Calculated properties

| compound | space group | case | observed | theory | remark | result |
|---|---|---|---|---|---|---|
| Bi2Te3 | R-3m | -1.5% biaxial strain in the (0001) plane | unstrained Bi2Te3 (R-3m): hole mass = 0.21 m_e (300 K) | GGA-PBEsol | doubtful: the gap is so narrow that the bands may be inverted | harmonic mean of the directional hole effective masses 0.058 m₀ |
| Ti2Pt2GeSi | R3m, rhombohedral | - | - | optB88-vdW | - | harmonic mean of the directional hole effective masses 0.719 m₀ |
| cubic lead titanium oxide | - | - | - | GGA-PBE | - | harmonic mean of the directional hole effective masses 0.426 m₀ |
| SrSnO3 | P4/mbm | - | - | SCAN | - | harmonic mean of the directional hole effective masses 0.991 m₀ |
| AlN | P63/mmc | +0.75% uniaxial strain along [11-20] | - | PBEsol+D3 | - | harmonic mean of the directional hole effective masses 0.683 m₀; total energy per atom referenced to zero strain 0.848 meV per atom; uniaxial stress σ (positive in tension) 4.251 GPa |
| Hf3S5Se | - | sheet, +1.5% biaxial strain in its plane | - | r²SCAN | - | harmonic mean of the directional hole effective masses 0.272 m₀; total energy per atom referenced to zero strain 4.388 meV per atom; average in-plane stress (tensile positive) 1.444 N/m |
| ordered Sn0.5Ge0.5O2 | Pnc2, orthorhombic | (001) plane strained biaxially by +1.5% | - | GGA-PBEsol | - | harmonic mean of the directional hole effective masses 1.892 m₀; total energy per atom referenced to zero strain 5.005 meV per atom; average in-plane stress (tensile positive) 5.331 GPa |
| PbSnSe2 | R3m, rhombohedral | - | - | rev-vdW-DF2 | doubtful: the gap is so narrow that the bands may be inverted | harmonic mean of the directional hole effective masses 0.398 m₀ |
| GeSiN2O | Cc, monoclinic | (100) plane strained biaxially by +1.5% | - | GGA-PBE | doubtful | harmonic mean of the directional hole effective masses 5.601 m₀ |
| HfZr3S8 | I-42m | at 1.5 GPa | - | revPBE | - | harmonic mean of the directional hole effective masses 0.455 m₀ |
| tetragonal perovskite barium titanium oxide | - | - | - | GGA-PBE | doubtful | harmonic mean of the directional hole effective masses 1.269 m₀ |
| double perovskite LiSr2ReO6 | Fm-3m, cubic | [111] axis strained uniaxially by +2% | - | r2SCAN+SOC | - | harmonic mean of the directional hole effective masses 1.668 m₀; total energy per atom referenced to zero strain 2.613 meV per atom; uniaxial stress σ (positive in tension) 3.427 GPa |